Simulation summary

| Formula | System | Functional | Remark | Result |
|---|---|---|---|---|
| Cu(111) (clean surface) | reaction C6H5S* + H2O → PhSH + OH* at a full inhibitor layer of benzenethiol (bound by PhSH → C6H5S* + ½ H2; 5.4 per nm²), simulation cell cross-section 1.48 nm² | rev-vdW-DF2//r2SCAN+rVV10 | r2SCAN+rVV10 missed its lab check on layers' densities and losses | energy of the transition state with respect to the separated reactants 0.76 eV; adsorbed-product state energy with respect to the isolated reactants 0.63 eV; reaction energy from the separated reactants to the separated products 0.82 eV; desorption energy of the gaseous by-product 0.19 eV |
| amorphous SiO2 with 4.1 OH per nm² | reaction O-[C3H9Si]* + Mo(MeCp)(CO)2(NO) → O-Mo(CO)2(NO)* + [C3H9Si]MeCp (Mo(MeCp)(CO)2(NO) = dicarbonyl(methylcyclopentadienyl)(nitrosyl)molybdenum) at a full inhibitor layer of (dimethylamino)trimethylsilane (bound by SiMe3(NMe2) + H* → SiC3H9* + C2H7N; 2.8 per nm²), less one molecule per cell,, 1.45 nm² cell | optB88-vdW//r2SCAN+rVV10 | not checked against measurements; a higher saddle may lie on the way; an unconfirmed saddle; one patch of a glass that a learned potential made; the slab has a lower form | energy of the transition state with respect to the separated reactants 2.77 eV; activation barrier from the adsorbed state 3.72 eV |